Relaxed structures from a DFT study of WF6 adsorbed on α-cristobalite SiO2(101) with 4.9 NH2 per nm²

They can include metastable forms and reference structures, such as a clean host or a free molecule. Learned potentials proposed many of the starting structures, and made any amorphous part.

A slab (F6H24N8O56Si32W), relaxed in r2SCAN+rVV10 with the first 40 atoms held:
127
Lattice="12.8567 0 0 -2.0524 12.6918 0 0 0 30" pbc="T T F"
H 7.08 2.814 5
H 3.353 5.987 5
H -0.375 9.16 5
H 8.755 12.333 5
H 1.73 0.184 5.474
H 10.859 3.357 5.474
H 7.132 6.53 5.474
H 3.405 9.703 5.474
O 5.86 1.102 6.332
O 2.133 4.275 6.332
O 11.262 7.448 6.332
O 7.535 10.621 6.332
Si 6.589 2.542 6.355
Si 2.862 5.715 6.355
Si -0.866 8.888 6.355
Si 8.264 12.061 6.355
Si 2.254 0.294 6.843
O 9.267 0.518 6.773
Si 11.383 3.467 6.843
O 5.539 3.691 6.773
Si 7.656 6.64 6.843
O 1.812 6.864 6.773
Si 3.929 9.813 6.843
O 10.941 10.037 6.773
O 0 2.816 6.898
O 9.129 5.989 6.898
O 5.402 9.162 6.898
O 1.675 12.335 6.898
Si 5.232 0.017 7.345
O 2.383 1.84 7.29
Si 1.505 3.19 7.345
O 11.512 5.013 7.29
Si 10.634 6.363 7.345
O 7.785 8.186 7.29
Si 6.907 9.536 7.345
O 4.058 11.358 7.29
O 7.806 2.577 7.414
O 4.078 5.75 7.414
O 0.351 8.923 7.414
O 9.48 12.096 7.414
Si 5.373 4.892 7.845
Si 1.65 8.065 7.849
Si 9.104 1.719 7.854
O 10.408 2.674 7.865
O 6.679 5.845 7.867
O 2.956 9.017 7.865
Si 10.779 11.239 7.851
O -0.774 12.192 7.864
O 5.261 0.647 8.828
O 1.538 3.826 8.824
O 10.649 6.978 8.842
O 6.973 10.179 8.818
O 5.132 4.324 9.336
O 1.457 7.492 9.346
O 10.581 10.669 9.348
O 8.905 1.156 9.357
Si 4.658 0.409 10.303
O 0.171 2.173 10.335
Si 0.956 3.588 10.307
Si 10.082 6.716 10.328
O 5.632 8.483 10.287
Si 6.356 9.937 10.278
O 1.805 11.696 10.321
O 9.315 5.294 10.354
O 5.297 11.104 10.599
O 3.644 1.609 10.661
O -0.064 4.785 10.668
O 9.044 7.895 10.723
Si 5.746 4.452 10.823
Si 9.471 1.288 10.868
O 7.219 3.807 10.856
Si 2.015 7.684 10.852
Si -1.713 10.842 10.857
O 10.953 0.662 10.974
O 3.509 7.072 10.969
O -0.247 10.186 10.994
O 5.896 6.017 11.254
Si 5.041 7.378 11.305
O 2.134 9.235 11.274
O -1.593 12.392 11.299
O 5.865 0.406 11.379
Si 12.47 1.079 11.391
O 9.574 2.833 11.351
O 2.163 3.619 11.378
Si 8.704 4.197 11.379
O 11.278 6.756 11.412
O 7.539 9.977 11.38
Si 1.274 10.603 11.394
Si 3.458 2.744 11.813
Si -0.253 5.914 11.823
Si 8.833 9.089 11.795
O 10.124 10.063 11.848
Si 5.109 12.214 11.78
O 8.48 0.467 11.855
O 4.787 3.674 11.856
O 1.045 6.884 11.86
N -0.181 1.735 12.949
N 5.296 8.068 12.925
N 8.751 4.826 12.972
H 5.014 9.057 12.97
N 1.524 11.235 12.952
H -0.368 2.725 13.088
H 6.317 8.073 13.095
H 1.31 12.21 13.138
H 8.056 5.534 13.183
N 3.215 2.026 13.336
N 8.44 8.371 13.3
N 4.871 11.402 13.258
N -0.467 5.207 13.356
F 3.89 5.942 13.493
H 3.9 11.276 13.528
H 2.243 1.924 13.606
H 9.023 7.596 13.592
H 12.365 1.204 13.749
H 8.715 4.131 13.707
H 11.45 5.204 13.729
H 1.322 10.656 13.753
H 3.772 2.351 14.112
H 0.215 5.4 14.074
H 8.297 8.985 14.092
H 5.443 11.621 14.057
F 3.215 8.459 14.256
F 6.074 6.248 14.469
W 4.449 7.15 14.798
F 5.368 8.686 15.36
F 2.856 6.527 15.554
F 4.954 6.636 16.515

A slab (F6H24N8O56Si32W), relaxed in r2SCAN+rVV10 with the first 40 atoms held:
127
Lattice="12.8567 0 0 -2.0524 12.6918 0 0 0 30" pbc="T T F"
H 7.08 2.814 5
H 3.353 5.987 5
H -0.375 9.16 5
H 8.755 12.333 5
H 1.73 0.184 5.474
H 10.859 3.357 5.474
H 7.132 6.53 5.474
H 3.405 9.703 5.474
O 5.86 1.102 6.332
O 2.133 4.275 6.332
O 11.262 7.448 6.332
O 7.535 10.621 6.332
Si 6.589 2.542 6.355
Si 2.862 5.715 6.355
Si -0.866 8.888 6.355
Si 8.264 12.061 6.355
Si 2.254 0.294 6.843
O 9.267 0.518 6.773
Si 11.383 3.467 6.843
O 5.539 3.691 6.773
Si 7.656 6.64 6.843
O 1.812 6.864 6.773
Si 3.929 9.813 6.843
O 10.941 10.037 6.773
O 0 2.816 6.898
O 9.129 5.989 6.898
O 5.402 9.162 6.898
O 1.675 12.335 6.898
Si 5.232 0.017 7.345
O 2.383 1.84 7.29
Si 1.505 3.19 7.345
O 11.512 5.013 7.29
Si 10.634 6.363 7.345
O 7.785 8.186 7.29
Si 6.907 9.536 7.345
O 4.058 11.358 7.29
O 7.806 2.577 7.414
O 4.078 5.75 7.414
O 0.351 8.923 7.414
O 9.48 12.096 7.414
Si 9.105 1.719 7.849
Si 10.775 11.238 7.845
O 10.411 2.671 7.866
Si 5.377 4.893 7.851
O 6.68 5.846 7.864
Si 1.649 8.065 7.854
O 2.953 9.02 7.865
O -0.775 12.19 7.867
O 5.249 0.631 8.842
O 1.571 3.832 8.819
O 10.664 6.994 8.827
O 6.941 10.172 8.824
O 8.91 1.144 9.345
O 5.179 4.322 9.348
O 10.534 10.67 9.336
O 1.451 7.502 9.357
Si 4.682 0.37 10.329
O 0.231 2.136 10.291
Si 0.955 3.59 10.279
O 9.26 5.349 10.318
Si 10.06 6.755 10.302
O 5.574 8.52 10.334
Si 6.36 9.935 10.306
O 1.861 11.641 10.355
O -0.104 4.757 10.601
O 3.646 1.55 10.726
O 9.046 7.954 10.66
O 5.34 11.132 10.668
Si -1.708 10.797 10.823
Si 9.47 1.338 10.85
Si 5.742 4.496 10.857
Si 2.017 7.634 10.868
O -0.235 10.153 10.855
O 10.963 0.724 10.964
O 7.208 3.841 10.993
O 3.498 7.009 10.975
Si 12.494 1.03 11.305
O 9.59 2.889 11.268
O 5.862 6.047 11.297
O -1.56 12.362 11.256
O 5.877 0.408 11.415
O 2.138 3.631 11.381
Si 8.73 4.257 11.391
O 11.268 6.753 11.378
Si 5.016 7.426 11.39
O 2.119 9.179 11.351
O 7.567 9.964 11.377
Si 1.25 10.543 11.379
Si 3.433 2.744 11.796
O 4.724 3.719 11.849
Si -0.293 5.869 11.78
Si 8.861 9.088 11.812
Si 5.152 12.259 11.824
O 8.501 0.539 11.86
O 1.026 6.813 11.856
O 10.191 10.016 11.855
N -0.119 1.716 12.93
N 8.981 4.888 12.948
N 5.223 8.082 12.949
H -0.393 2.707 12.972
N 1.296 11.172 12.972
H 0.899 1.711 13.112
H 8.767 5.863 13.136
H 5.04 9.072 13.088
H 0.61 11.889 13.181
N 3.041 2.029 13.304
N -0.532 5.058 13.258
N 8.618 8.369 13.336
N 4.944 11.551 13.357
H 11.352 4.93 13.524
F 9.282 12.27 13.478
H 3.635 1.265 13.602
H 7.646 8.267 13.605
H 4.911 7.552 13.749
H 1.251 10.479 13.708
H 4.006 11.54 13.733
H 8.781 4.308 13.75
H 2.893 2.648 14.09
H 0.035 5.283 14.06
H 9.175 8.695 14.111
H 5.627 11.747 14.073
F 10.618 2.097 14.196
F -1.421 12.608 14.509
W 11.846 0.802 14.786
F -0.123 2.35 15.364
F 10.235 0.176 15.502
F 12.305 0.301 16.519

A slab (F6H24N8O56Si32W), relaxed in r2SCAN+rVV10 with the first 40 atoms held:
127
Lattice="12.8567 0 0 -2.0524 12.6918 0 0 0 30" pbc="T T F"
H 7.08 2.814 5
H 3.353 5.987 5
H -0.375 9.16 5
H 8.755 12.333 5
H 1.73 0.184 5.474
H 10.859 3.357 5.474
H 7.132 6.53 5.474
H 3.405 9.703 5.474
O 5.86 1.102 6.332
O 2.133 4.275 6.332
O 11.262 7.448 6.332
O 7.535 10.621 6.332
Si 6.589 2.542 6.355
Si 2.862 5.715 6.355
Si -0.866 8.888 6.355
Si 8.264 12.061 6.355
Si 2.254 0.294 6.843
O 9.267 0.518 6.773
Si 11.383 3.467 6.843
O 5.539 3.691 6.773
Si 7.656 6.64 6.843
O 1.812 6.864 6.773
Si 3.929 9.813 6.843
O 10.941 10.037 6.773
O 0 2.816 6.898
O 9.129 5.989 6.898
O 5.402 9.162 6.898
O 1.675 12.335 6.898
Si 5.232 0.017 7.345
O 2.383 1.84 7.29
Si 1.505 3.19 7.345
O 11.512 5.013 7.29
Si 10.634 6.363 7.345
O 7.785 8.186 7.29
Si 6.907 9.536 7.345
O 4.058 11.358 7.29
O 7.806 2.577 7.414
O 4.078 5.75 7.414
O 0.351 8.923 7.414
O 9.48 12.096 7.414
Si 9.103 1.719 7.849
Si 5.374 4.891 7.849
Si 10.78 11.24 7.848
O 10.408 2.673 7.866
O 6.681 5.843 7.865
Si 1.651 8.065 7.852
O 2.954 9.02 7.866
O -0.773 12.193 7.864
O 5.27 0.652 8.824
O 1.545 3.814 8.831
O 10.627 6.98 8.843
O 6.961 10.178 8.822
O 8.894 1.143 9.344
O 5.145 4.318 9.339
O 10.588 10.667 9.343
O 1.462 7.499 9.355
Si 4.638 0.428 10.284
O 0.13 2.192 10.336
Si 0.938 3.592 10.305
Si 10.062 6.729 10.334
O 5.642 8.43 10.252
Si 6.342 9.885 10.275
O 1.799 11.707 10.31
O 9.297 5.304 10.371
O 3.642 1.64 10.627
O -0.061 4.815 10.636
O 5.26 11.042 10.614
Si 5.734 4.472 10.838
O 9.04 7.908 10.76
Si 9.463 1.276 10.852
O 7.201 3.808 10.911
Si 2.013 7.685 10.866
Si -1.722 10.862 10.854
O 10.938 0.645 10.962
O 3.491 7.056 11.023
O -0.256 10.205 11.015
O 9.553 2.818 11.333
O 5.873 6.026 11.268
O 2.118 9.241 11.289
O -1.592 12.415 11.276
O 5.849 0.426 11.367
Si 12.446 1.086 11.39
O 2.123 3.601 11.404
Si 8.702 4.194 11.394
O 11.271 6.771 11.404
Si 5.03 7.41 11.36
O 7.506 9.96 11.393
Si 1.268 10.617 11.387
Si 5.088 12.221 11.707
O 8.461 0.434 11.815
Si 3.439 2.744 11.81
Si -0.268 5.919 11.81
Si 8.822 9.114 11.823
O 10.11 10.095 11.839
O 4.746 3.703 11.862
O 1.026 6.896 11.877
N 5.159 8.178 12.887
N 1.555 11.285 12.933
N -0.23 1.731 12.954
N 8.833 4.812 12.983
H -0.411 2.723 13.082
H 4.956 10.387 13.15
H 1.325 12.266 13.081
H 8.344 5.681 13.161
N 4.7 11.382 13.224
N 3.203 1.987 13.309
N -0.513 5.179 13.321
H 6.097 8.194 13.28
H 3.667 11.383 13.291
N 8.479 8.469 13.372
H 2.251 1.912 13.643
H 11.387 5.098 13.639
H 4.512 7.888 13.607
H 12.256 1.21 13.736
H 8.627 4.16 13.729
H 9.212 7.911 13.793
H 1.302 10.751 13.752
H 3.871 2.089 14.056
H 0.126 5.343 14.081
H 8.173 9.156 14.052
F 7.108 0.962 14.249
F 6.986 11.555 14.253
W 5.456 12.088 15.202
F 5.344 10.214 15.38
F 3.587 12.142 15.398
F 8.795 0.586 15.851
F 5.296 11.915 17.045

A slab (H24N8O56Si32), relaxed in r2SCAN+rVV10 with the first 40 atoms held:
120
Lattice="12.8567 0 0 -2.0524 12.6918 0 0 0 26" pbc="T T F"
H 7.08 2.814 5
H 3.353 5.987 5
H -0.375 9.16 5
H 8.755 12.333 5
H 1.73 0.184 5.474
H 10.859 3.357 5.474
H 7.132 6.53 5.474
H 3.405 9.703 5.474
O 5.86 1.102 6.332
O 2.133 4.275 6.332
O 11.262 7.448 6.332
O 7.535 10.621 6.332
Si 6.589 2.542 6.355
Si 2.862 5.715 6.355
Si -0.866 8.888 6.355
Si 8.264 12.061 6.355
Si 2.254 0.294 6.843
O 9.267 0.518 6.773
Si 11.383 3.467 6.843
O 5.539 3.691 6.773
Si 7.656 6.64 6.843
O 1.812 6.864 6.773
Si 3.929 9.813 6.843
O 10.941 10.037 6.773
O 0 2.816 6.898
O 9.129 5.989 6.898
O 5.402 9.162 6.898
O 1.675 12.335 6.898
Si 5.232 0.017 7.345
O 2.383 1.84 7.29
Si 1.505 3.19 7.345
O 11.512 5.013 7.29
Si 10.634 6.363 7.345
O 7.785 8.186 7.29
Si 6.907 9.536 7.345
O 4.058 11.358 7.29
O 7.806 2.577 7.414
O 4.078 5.75 7.414
O 0.351 8.923 7.414
O 9.48 12.096 7.414
Si 5.374 4.892 7.85
Si 10.78 11.24 7.846
Si 9.103 1.719 7.851
O 10.408 2.673 7.866
O 6.682 5.842 7.865
Si 1.648 8.065 7.851
O 2.953 9.018 7.865
O -0.774 12.194 7.865
O 5.265 0.652 8.824
O 1.545 3.826 8.824
O 10.67 6.985 8.834
O 6.945 10.162 8.835
O 5.157 4.32 9.344
O 1.432 7.499 9.348
O 10.584 10.665 9.34
O 8.902 1.151 9.352
Si 4.671 0.405 10.298
O 0.172 2.164 10.32
Si 0.952 3.582 10.298
O 9.314 5.303 10.326
Si 10.086 6.724 10.31
O 5.568 8.463 10.271
Si 6.326 9.89 10.3
O 1.84 11.678 10.322
O 3.645 1.598 10.655
O -0.075 4.775 10.652
O 9.062 7.909 10.697
O 5.296 11.078 10.67
Si 5.746 4.475 10.842
Si 2.018 7.658 10.849
Si -1.707 10.837 10.844
Si 9.474 1.294 10.858
O 7.217 3.817 10.922
O 3.491 7.017 10.934
O 10.953 0.662 10.965
O -0.239 10.184 10.982
O 9.576 2.841 11.33
O 5.88 6.026 11.284
O 2.129 9.208 11.3
O -1.587 12.388 11.288
O 5.88 0.424 11.368
Si 12.471 1.072 11.375
O 2.15 3.603 11.38
Si 8.724 4.217 11.371
O 11.273 6.753 11.407
Si 5.007 7.392 11.365
O 7.513 9.91 11.408
Si 1.285 10.588 11.384
Si 3.455 2.735 11.8
Si -0.262 5.9 11.807
Si 8.842 9.077 11.794
O 10.13 10.062 11.832
Si 5.119 12.233 11.8
O 8.491 0.484 11.859
O 4.766 3.687 11.863
O 1.035 6.865 11.865
N -0.179 1.728 12.938
N 8.873 4.886 12.941
N 1.506 11.248 12.943
N 5.11 7.974 12.959
H -0.372 2.718 13.066
H 8.492 5.82 13.06
H 4.88 8.947 13.131
H 1.319 12.239 13.075
N 3.207 2.005 13.322
N -0.501 5.172 13.33
N 8.58 8.364 13.336
N 4.87 11.534 13.335
H 5.97 7.743 13.437
H 2.232 1.898 13.582
H 11.395 5.094 13.64
H 3.893 11.394 13.574
H 12.324 1.203 13.725
H 8.564 4.305 13.709
H 1.17 10.722 13.736
H 9.413 8.016 13.795
H 8.069 8.941 13.99
H 3.759 2.326 14.102
H 0.126 5.391 14.088
H 5.379 11.915 14.118
